First-principles data

Compound	Space group	Method	Remark	E$_{mix}$ (ref. Ga$_{2}$S$_{2}$Se and Al$_{2}$S$_{2}$Se, both I41md) [meV per atom]
AlGaS$_{2}$Se	Cc, monoclinic	HSE06	doubtful: it includes the strain energy of another functional's geometry	1.510